Calculated properties

| formula | symmetry | case | experiment | functional | result |
|---|---|---|---|---|---|
| KInO₂ (potassium indium oxide) | R3m | - | - | PBEsol | lowest optical phonon frequency at Γ (imaginary shown as negative) 101.5 cm^-1; κph(300 K) perpendicular to the c axis 11.82 W/(m·K); c-axis phonon thermal conductivity κph at T = 300 K 4.990 W/(m·K) |
| Ca-Cu-Ga compound Ca₂Cu₃Ga | Cm | - | - | PET-OMat-S (machine-learned potential) | lowest optical phonon frequency at Γ (imaginary shown as negative) 95.80 cm^-1 |
| Ba3B2Ti3O12 | P-62m | - | - | PBEsol | lowest optical phonon frequency at Γ (imaginary shown as negative) -126.0 cm^-1; direction-averaged optical dielectric constant 5.058; mean long-wavelength refractive index 2.249; optical birefringence (extraordinary minus ordinary) 0.187 |
| Y₂ScInN₄ (yttrium scandium indium nitride) | Cmmm | (001)-plane biaxial strain: -2.4% | - | PBEsol | lowest optical phonon frequency at Γ (imaginary shown as negative) 92.64 cm^-1 |
| Hf-Rh compound Hf₂Rh | P3̄m1 | - | - | HSE06 | lowest optical phonon frequency at Γ (imaginary shown as negative) 92.05 cm^-1 |
| Zn₅S₃SeTe | Imm2 | - | - | PET-OMAD-S (machine-learned potential) | lowest optical phonon frequency at Γ (imaginary shown as negative) 47.90 cm^-1; average κL at 300 K 11.10 W/(m·K); lattice thermal conductivity (κxx + κyy + κzz)/3 at 300 K with one isotope per element 11.56 W/(m·K) |
| Mg3Sc4Ta | P4/mmm | - | - | PET-OMat-S (machine-learned potential) | lowest optical phonon frequency at Γ (imaginary shown as negative) 55.95 cm^-1 |
| B8 aluminium phosphide | - | - | - | LDA | lowest optical phonon frequency at Γ (imaginary shown as negative) 189.1 cm^-1 |
| LaAuZn2Sn | I4mm | - | - | r²SCAN | lowest optical phonon frequency at Γ (imaginary shown as negative) 34.07 cm^-1 |
| ZrHfNbN₃ (zirconium hafnium niobium nitride) | P3m1 | (0001)-plane biaxial strain: -0.75% | - | r²SCAN | lowest optical phonon frequency at Γ (imaginary shown as negative) 120.3 cm^-1 |
| InLaTe₂ (indium lanthanum telluride) | R3m | - | - | r²SCAN | lowest optical phonon frequency at Γ (imaginary shown as negative) 41.95 cm^-1 |
| WTiGe2 | P-6m2 | - | - | PET-OMAD-S (machine-learned potential) | lowest optical phonon frequency at Γ (imaginary shown as negative) 140.8 cm^-1 |
| CdHg₂Zn₂Se₅ (cadmium mercury zinc selenide) | I4̄m2 | biaxially strained by +2% in the (001) plane, cell otherwise fixed | - | PET-OMat-S (machine-learned potential) | lowest optical phonon frequency at Γ (imaginary shown as negative) 23.96 cm^-1 |
| ferroelectric lithium tantalate | - | (0001)-plane biaxial strain: +1.5% | unstrained LiTaO3 (R3c): thermal conductivity = 4.2 W/(m K) (single crystal); unstrained LiTaO3 (trigonal, R3c): thermal conductivity = 4.4 W/(m K) | PBEsol | lowest optical phonon frequency at Γ (imaginary shown as negative) 134.9 cm^-1; average κL at 300 K 4.535 W/(m·K); κph(300 K) perpendicular to the c axis 4.057 W/(m·K); c-axis phonon thermal conductivity κph at T = 300 K 5.490 W/(m·K); lattice thermal conductivity (κxx + κyy + κzz)/3 at 300 K with one isotope per element 4.541 W/(m·K) |
| Sc-Pb compound Sc₃Pb | Pm3̄m | - | - | r²SCAN | lowest optical phonon frequency at Γ (imaginary shown as negative) 124.3 cm^-1 |
| LiYAg₂P₂ (lithium yttrium silver phosphide) | P3̄m1 | - | - | MACE-MPA-0 (machine-learned potential) | lowest optical phonon frequency at Γ (imaginary shown as negative) 71.15 cm^-1 |